LaInS2 (R-3m) | TM | hole eff. mass (directional harmonic avg.): 0.381 m₀
monoclinic RbSnH (P21/m, No. 11) | TASK (remark: doubtful) | hole eff. mass (directional harmonic avg.): 1.435 m₀
tetragonal LuBi3O4Br4 (I4mm, No. 107) | r²SCAN+D3(BJ) | hole eff. mass (directional harmonic avg.): 1.156 m₀ | Γ-point frequency of the computational cell's topmost phonon branch: 548.3 1/cm | alloy formation enthalpy from the P4/nmm parent compounds LuOBr and BiOBr: 11.75 meV atom⁻¹
cubic LiHfRhGe (F-43m, No. 216) | r²SCAN (remark: doubtful: two programs disagree under PBEsol) | hole eff. mass (directional harmonic avg.): 0.546 m₀
monoclinic BaAlGaO4 (Cc, No. 9) | PBEsol+D3 | hole eff. mass (directional harmonic avg.): 1.549 m₀ | alloy formation enthalpy from the Ama2 parent compounds BaAl2O4 and BaGa2O4: 7.985 meV atom⁻¹
monoclinic Zn3STe2 (Cc, No. 9) | r²SCAN+D4 | hole eff. mass (directional harmonic avg.): 0.320 m₀
trigonal SrCa2S3 (P-3m1, No. 164) | PBEsol | hole eff. mass (directional harmonic avg.): 0.481 m₀ | shear modulus (VRH average): 38.93 GPa | polycrystalline Young's modulus (Hill): 95.62 GPa | single-crystal elastic constant C11: 107.0 GPa | single-crystal elastic constant C12: 30.32 GPa
cubic Rb2SiH6 (Fm-3m, No. 225) | TASK | hole eff. mass (directional harmonic avg.): 2.201 m₀
tetragonal ZnAt2 (I-42d, No. 122) | mTASK | hole eff. mass (directional harmonic avg.): 0.675 m₀
orthorhombic SrSn4Se2S3 (Imm2, No. 44) | HISS+SOC (remark: doubtful) | hole eff. mass (directional harmonic avg.): 0.135 m₀
tetragonal ordered In0.5Ga0.375Al0.125P (P-4m2, No. 115) | AK13 | hole eff. mass (directional harmonic avg.): 0.317 m₀
trigonal ordered Sn0.5Ge0.5S0.5Se1.5 (P3m1, No. 156) | SCAN (remark: doubtful: the gap is so narrow that the bands may be inverted) | hole eff. mass (directional harmonic avg.): 0.432 m₀
triclinic MgGa2S3Te (P1, No. 1) | PBEsol+D3(BJ) (remark: doubtful) | hole eff. mass (directional harmonic avg.): 0.515 m₀
LaSb2O4Cl (P4/mmm) | SCAN+rVV10 | hole eff. mass (directional harmonic avg.): 0.781 m₀
trigonal KScS2 (P-3m1, No. 164) | r²SCAN | hole eff. mass (directional harmonic avg.): 0.521 m₀
tetragonal Al5P2AsBi2 (I-4m2, No. 119) | PBEsol (remark: doubtful: the gap is so narrow that the bands may be inverted) | hole eff. mass (directional harmonic avg.): 0.347 m₀
SrAg2PbCl6 (R-3) | LDA (remark: doubtful) | hole eff. mass (directional harmonic avg.): 2.458 m₀
tetragonal AgIn2PSe2 (I-4m2, No. 119) | r²SCAN | hole eff. mass (directional harmonic avg.): 0.143 m₀
monoclinic CsLiCdO2 (C2/m, No. 12) | WC (remark: doubtful) | hole eff. mass (directional harmonic avg.): 1.595 m₀
monoclinic SrCa4CdTe6 (C2/m, No. 12) | PBEsol | hole eff. mass (directional harmonic avg.): 0.326 m₀ | shear modulus (VRH average): 22.47 GPa | polycrystalline Young's modulus (Hill): 57.01 GPa | isotropic Poisson ratio (VRH): 0.269 | longitudinal wave speed c_L in a polycrystal: 3.784 km/s
Rb2LuSbTe4 (P2/m) | optB88-vdW (remark: doubtful) | hole eff. mass (directional harmonic avg.): 0.587 m₀
HfSn2Se6 (C2/m) | SCAN+rVV10 | hole eff. mass (directional harmonic avg.): 0.437 m₀
cubic Rb2LuInI6 (Fm-3m, No. 225) | PBEsol | hole eff. mass (directional harmonic avg.): 0.445 m₀ | Γ-point frequency of the computational cell's topmost phonon branch: 129.5 1/cm
Ca5Se4Te (I4/m) | r²SCAN+D3(BJ)-ATM | hole eff. mass (directional harmonic avg.): 0.416 m₀